## TaVC2 [R-3m], (10-10) surface, 5.3 Å film
PET-OMat-S (machine-learned potential) results
surface energy σ: 3.02 J/m²

## intermetallic InBi (0 0 1) [P4/nmm], slab thickness = 10.0 Å
GGA-PBE results
surface energy σ: 0.19 J/m²

## CoNiSi2 [Pmc21], (010) surface, 5.7 Å film
rev-vdW-DF2 results
remark: doubtful: it includes the strain energy of another functional's geometry
surface energy σ: 3.27 J/m²

## matlockite (PbFCl) [P4/nmm], (1 0 0)-oriented surface, slab thickness = 10.2 Å
GGA-PBE results
surface energy σ: 0.31 J/m²

## L10 NiFe [P4/mmm], (110) surface, 14.0 Å film
MACE-MPA-0 (machine-learned potential) results
surface energy σ: 2.59 J/m²

## Ca2SnO4 [Pbam], (010) surface, 14.5 Å film
PW91 results
remark: doubtful: it includes the strain energy of another functional's geometry
surface energy σ: 1.22 J/m²

## tetragonal CsO2 (1 0 0), slab thickness = 11.2 Å
PBE+D3 results
surface energy σ: 0.31 J/m²

## silver tantalum sulfide AgTaS3 [Pnma], (0 0 1)-oriented surface, slab thickness = 18.4 Å
GGA-PBEsol results
surface energy σ: 0.17 J/m²